Simulation summary

- near-interface oxygen vacancy in a-Al2O3/a-SiO2, 1.2 Å from interface 1 on the amorphous Al2O3 side: r²SCAN (remark: one site in one model; a metastable level in HSE06; includes a wider rearrangement of the stack; the same calculation in HSE06 missed its lab check) ε(+1/0) − E_VBM, a-Al2O3 2.78 eV